Formula  Case  Functional  Remark  (+2/+1) charge-transition level measured from the valence-band top of bixbyite In2O3 [eV]
substitutional aluminum defect (Al_In) near the interface of bixbyite In2O3(001) capped with amorphous Al2O3  at a depth of 1.1 Å from interface 1 in bixbyite In2O3  HSE06  one site in one model; involves a charge at which the stack's own anions bond to each other; this method missed its lab check  0.77